First-principles data

| crystal | symmetry | method | result |
|---|---|---|---|
| La₂CuZn₄Al₃ | P-4m2 | r²SCAN | average net Bader charge per La atom 1.44 e; average net Bader charge per Cu atom -0.45 e; average net Bader charge per Zn atom -1.08 e; average net Bader charge per Al atom 0.63 e |
| K₂LaIO₆ | Fm-3m | r²SCAN | average net Bader charge per K atom 0.86 e; average net Bader charge per La atom 2.20 e; average net Bader charge per I atom 3.68 e; average net Bader charge per O atom -1.27 e |
| Ag₂IBr | I-42d | r2SCAN+rVV10 | average net Bader charge per Ag atom 0.41 e; average net Bader charge per I atom -0.32 e; average net Bader charge per Br atom -0.50 e |
| WNi4Ru | Cmmm | r²SCAN | average net Bader charge per W atom 0.91 e; average net Bader charge per Ni atom -0.14 e; average net Bader charge per Ru atom -0.36 e |
| Ta5Mo4Ir | P4/mmm | r²SCAN | average net Bader charge per Ta atom 0.76 e; average net Bader charge per Mo atom -0.56 e; average net Bader charge per Ir atom -1.58 e |
| Mg2RuGa3 | Cmcm | r²SCAN | average net Bader charge per Mg atom 1.58 e; average net Bader charge per Ru atom -1.44 e; average net Bader charge per Ga atom -0.58 e |
| FeIr₆Ga | P4/mmm | r²SCAN | average net Bader charge per Fe atom 0.93 e; average net Bader charge per Ir atom -0.32 e; average net Bader charge per Ga atom 0.98 e |
| K₃FeF₆ | Fm-3m | r2SCAN+U | average net Bader charge per K atom 0.91 e; average net Bader charge per Fe atom 2.13 e; average net Bader charge per F atom -0.81 e |
| MgTiIrCu | F-43m | r²SCAN | average net Bader charge per Mg atom 1.60 e; average net Bader charge per Ti atom 1.47 e; average net Bader charge per Ir atom -2.38 e; average net Bader charge per Cu atom -0.69 e |
| Cu₃Ga₇Se₁₂ | Cm | r²SCAN | average net Bader charge per Cu atom 0.41 e; average net Bader charge per Ga atom 1.05 e; average net Bader charge per Se atom -0.72 e |
| TlMnSnBr5 | C2/c | r2SCAN+U+rVV10 | average net Bader charge per Tl atom 0.73 e; average net Bader charge per Mn atom 1.31 e; average net Bader charge per Sn atom 1.22 e; average net Bader charge per Br atom -0.65 e |
| Hf₄Fe₂In₅ | P2/m | r²SCAN | average net Bader charge per Hf atom 1.27 e; average net Bader charge per Fe atom -1.26 e; average net Bader charge per In atom -0.51 e |